{"compound": "Au2AgZn", "space_group": "R-3m", "method": "HISS", "computed band gap [eV]": 0.00}
{"compound": "InAlS3", "space_group": "Cmc21, orthorhombic", "method": "r²SCAN+D3(BJ)", "remark": "doubtful", "hole mass (harmonic mean over directions) [m_e]": 0.914}
{"compound": "La4YLuO9", "space_group": "Cm, monoclinic", "system": "neutral lanthanum monovacancy (V_La) (site 3 of 4), 30-atom host supercell, chemical potentials taken from the elemental phases", "method": "DFT (PBEsol)", "remark": "doubtful", "formation energy [eV]": 12.70}
{"compound": "Al2In4PAs5", "space_group": "P1, triclinic", "method": "PET-OMAD-S+D3(BJ) (machine-learned potential)", "shear modulus (Hill average) [GPa]": 28.07, "Young's modulus (Hill average) [GPa]": 73.53, "highest zone-centre vibration of the computed cell [cm⁻¹]": 408.9, "energy of mixing from In6PAs5 and Al6PAs5 in the R3 structure [meV/atom]": 3.239, "Poisson's ratio (Hill average)": 0.310, "Vickers hardness (empirical estimate) [GPa]": 4.238}
{"compound": "(110) KLiO surface", "space_group": "Cmce, orthorhombic", "system": "film thickness 12.8 Å", "method": "PBEsol+D3(BJ)", "remark": "doubtful: it includes the strain energy of another functional's geometry", "surface energy [J/m2]": 0.80}
{"compound": "LiSb3O8", "space_group": "P21/c, monoclinic", "system": "substitutional zinc impurity at the lithium site (Zn_Li), 1 of 4 replaced", "method": "DFT-LDA", "remark": "doubtful: it includes the strain energy of another functional's geometry", "substitution energy [eV]": 0.91}
{"compound": "PtCuAg4", "space_group": "C2/m", "method": "DFT (r2SCAN)", "volume [Å³/atom]": 16.0}
{"compound": "YRh2Sn", "space_group": "P63/mmc, hexagonal", "system": "neutral tin monovacancy (V_Sn), 32-atom host supercell, chemical potentials taken from the elemental phases", "method": "DFT (PBEsol)", "formation energy [eV]": 3.88}
{"compound": "Nb2Ge", "space_group": "I4/mcm, tetragonal", "system": "neutral nitrogen at an interstitial site (N_i), 24 atoms per supercell", "method": "rev-vdW-DF2", "density of states within about 0.4 eV of the Fermi level [states/eV per atom]": 0.667}
{"compound": "VTa2NbC4", "space_group": "R3m", "system": "neutral V vacancy, 32-atom cell", "method": "DFT (r2SCAN)", "density of states within about 0.4 eV of the Fermi level [states/eV per atom]": 0.331}
{"compound": "(110) Ti2NbCN2 surface", "space_group": "I4mm, tetragonal", "system": "film thickness 4.3 Å", "method": "WC", "density of states within about 0.2 eV of the Fermi level [states/eV per atom]": 0.350}
{"compound": "CrIr3", "space_group": "Pm-3m, cubic", "method": "PBEsol+DMFT", "largest lasting moment of a d shell in the paramagnet [μB]": 1.089, "largest instantaneous moment of a d shell [μB]": 2.304, "mass enhancement of the quasiparticles": 1.769}